Computed values

With rev-vdW-DF2, we obtain for the reaction Rh(MeCp)* + O* → Rh* + cyclo[C(CH3)(O)CHCHCHCH]* on Rh(111) (remark: the saddle is only one stage's, and another may be higher; a much lower path may exist; DFT didn't follow the whole path) a Rh-C distance in the transition state (breaking bond) of 2.16 Å, a C-O distance in the transition state (forming bond) of 2.10 Å, a magnitude of the transition state's imaginary frequency (rigid slab) of 338 cm-1, a net Bader charge on the adsorbate in the transition state of -0.35 e and a zero-point correction to the forward barrier of -0.13 eV.

Calculations on the reaction Rh(C2H4)2(Cp)* + H* → Rh(C2H4)2* + CpH* on Si-terminated MnP-type RhSi(011) (axes b < a < c) with rev-vdW-DF2 (remark: DFT didn't follow the whole path) yield a Rh-C distance in the transition state (breaking bond) of 2.31 Å, a C-H distance in the transition state (forming bond) of 1.76 Å, a magnitude of the transition state's imaginary frequency (rigid slab) of 867 cm-1, a net Bader charge on the adsorbate in the transition state of -0.56 e and a zero-point correction to the forward barrier of -0.19 eV.